* cubic TiMoCo₄ (space group F-43m): LDA density of electronic states g(E) within roughly 0.2 eV on either side of the Fermi level 1.740 states/eV per atom
* tetragonal LaNi₂B₂C (space group I4/mmm): PBE+SOC density of electronic states g(E) within roughly 0.2 eV on either side of the Fermi level 0.386 states/eV per atom
* NbMoTe4, sheet: PBEsol density of electronic states g(E) within roughly 0.2 eV on either side of the Fermi level 0.358 states/eV per atom
* cubic NiSi (space group P2₁3), in the IrSi lattice: vdW-DF-C09 density of electronic states g(E) within roughly 0.2 eV on either side of the Fermi level 0.421 states/eV per atom
* cubic MgIr₂Al (space group Fm-3m), in the MgIr₂Si lattice: WC density of electronic states g(E) within roughly 0.2 eV on either side of the Fermi level 0.298 states/eV per atom, Fermi-surface average of vF 9.004 10⁵ m/s
* orthorhombic TiNb₃Ru₄ (space group Cmmm): LDA density of electronic states g(E) within roughly 0.2 eV on either side of the Fermi level 0.963 states/eV per atom
* tetragonal IrAl₆ (space group I4/mmm): LDA density of electronic states g(E) within roughly 0.2 eV on either side of the Fermi level 0.344 states/eV per atom
* rhombohedral PdAgAl₄ (space group R-3m), under an applied pressure of 7.5 GPa: PBE density of electronic states g(E) within roughly 0.2 eV on either side of the Fermi level 0.332 states/eV per atom
* RbNbF3 (space group Pm-3m): PBEsol density of electronic states g(E) within roughly 0.2 eV on either side of the Fermi level 1.220 states/eV per atom
* orthorhombic Pt₃Cu (space group Pmmm), under an applied pressure of 10 GPa: PW91 density of electronic states g(E) within roughly 0.2 eV on either side of the Fermi level 1.334 states/eV per atom
* monoclinic InAuAlAs₃ (space group Cm), in the InGaAlAs₃ lattice: PBEsol density of electronic states g(E) within roughly 0.2 eV on either side of the Fermi level 0.512 states/eV per atom
* trigonal PtVCSn (space group P3m1), under an applied pressure of 12 GPa: r²SCAN density of electronic states g(E) within roughly 0.2 eV on either side of the Fermi level 0.521 states/eV per atom
* cubic Laves phase LaAl₂ (space group Fd-3m): PBE density of electronic states g(E) within roughly 0.2 eV on either side of the Fermi level 0.643 states/eV per atom
* CuSrH3 (space group Pm-3m): r²SCAN density of electronic states g(E) within roughly 0.2 eV on either side of the Fermi level 0.041 states/eV per atom
* rhombohedral RbNdTe₂ (space group R-3m), in the KNdTe₂ lattice: PBEsol density of electronic states g(E) within roughly 0.2 eV on either side of the Fermi level 1.689 states/eV per atom, Fermi-surface average of vF 0.528 10⁵ m/s, spin polarization near the Fermi level 99.90 %, maximum atom-resolved spin moment 2.974 Bohr magnetons
* NiAs-type CrTe, uniaxial ε_[11-20] = +2%, ε⊥ = 0: PBEsol density of electronic states g(E) within roughly 0.2 eV on either side of the Fermi level 0.719 states/eV per atom, Fermi-surface average of vF 3.751 10⁵ m/s, spin polarization near the Fermi level 44.67 %, maximum atom-resolved spin moment 3.235 Bohr magnetons, strain-induced change in total energy 2.981 meV/atom, uniaxial stress (tension positive) 2.060 GPa; vs experiment: unstrained CrTe (NiAs type, P63/mmc): ordered moment = 2.45 μB (for Cr)
* hexagonal MoP (space group P-6m2), ε_[11-20] = -1%, uniaxial: LDA density of electronic states g(E) within roughly 0.2 eV on either side of the Fermi level 0.371 states/eV per atom, Fermi-surface average of vF 6.483 10⁵ m/s, strain-induced change in total energy 1.337 meV/atom, uniaxial stress (tension positive) -3.077 GPa
* monoclinic Co₂InCu (space group Cm), in the Co₂AgCu lattice: BLYP density of electronic states g(E) within roughly 0.2 eV on either side of the Fermi level 0.926 states/eV per atom, Fermi-surface average of vF 2.470 10⁵ m/s, spin polarization near the Fermi level -54.56 %, maximum atom-resolved spin moment 1.321 Bohr magnetons
* GaAlNAs (space group P3m1), -3% biaxial strain in the (0001) plane, other dimensions held: revPBE+D3 density of electronic states g(E) within roughly 0.2 eV on either side of the Fermi level 0.143 states/eV per atom
* trigonal TiNbV₂N₄ (space group P3m1): r²SCAN density of electronic states g(E) within roughly 0.2 eV on either side of the Fermi level 0.435 states/eV per atom
* orthorhombic ZrPtSi₂ (space group Pmn2₁), +3% (001) biaxial strain, out-of-plane dimension fixed: LDA density of electronic states g(E) within roughly 0.2 eV on either side of the Fermi level 0.282 states/eV per atom, strain-induced change in total energy 33.28 meV/atom, average in-plane stress (tensile positive) 10.81 GPa
* PNbC2 (space group P63mc), at 1 GPa: PBE+D3(BJ) density of electronic states g(E) within roughly 0.2 eV on either side of the Fermi level 0.552 states/eV per atom
* rhombohedral SrAg₂ZrSn₂ (space group R3m), +1.6% (0001) biaxial strain: WC density of electronic states g(E) within roughly 0.2 eV on either side of the Fermi level 0.196 states/eV per atom
* tetragonal Sr₂TiRuO₆ (space group I4/m): PBE density of electronic states g(E) within roughly 0.2 eV on either side of the Fermi level 0.248 states/eV per atom, spin polarization near the Fermi level -79.69 %, maximum atom-resolved spin moment 1.369 Bohr magnetons
* tetragonal Sr₂RuSnO₆ (space group I4/m): PBE (remark: not the ground state) density of electronic states g(E) within roughly 0.2 eV on either side of the Fermi level 0.423 states/eV per atom, spin polarization near the Fermi level -99.67 %
* Ta3Mo3N4 (space group P4mm), +1% uniaxial strain along [110], other dimensions held: PBE density of electronic states g(E) within roughly 0.2 eV on either side of the Fermi level 0.346 states/eV per atom, strain-induced change in total energy 2.397 meV/atom, uniaxial stress (tension positive) 6.247 GPa
* monoclinic BaBiO₃ (space group C2/m), +6.75% [010]/[001] shear strain: RPBE density of electronic states g(E) within roughly 0.2 eV on either side of the Fermi level 0.080 states/eV per atom, strain-induced change in total energy 10.99 meV/atom, τ_shear 3.004 GPa
* SiC (space group P-6m2): PBE+D3(BJ) density of electronic states g(E) within roughly 0.2 eV on either side of the Fermi level 0.282 states/eV per atom, Fermi-surface average of vF 10.83 10⁵ m/s
* monoclinic Ta₂NbSe₂Te₄ (space group Cm): optB88-vdW density of electronic states g(E) within roughly 0.2 eV on either side of the Fermi level 0.431 states/eV per atom
* C15 HfV2 (space group Fd-3m): WC+SOC density of electronic states g(E) within roughly 0.2 eV on either side of the Fermi level 1.959 states/eV per atom
* monoclinic HfWTi₂Si₄ (space group Pm), ε_[100] = -0.8%, uniaxial: PBEsol density of electronic states g(E) within roughly 0.2 eV on either side of the Fermi level 0.576 states/eV per atom, strain-induced change in total energy 0.992 meV/atom, uniaxial stress (tension positive) -2.304 GPa
* hexagonal Ti₃Ir₃GeSi₂ (space group P-62m), under an applied pressure of 12 GPa: LDA density of electronic states g(E) within roughly 0.2 eV on either side of the Fermi level 0.672 states/eV per atom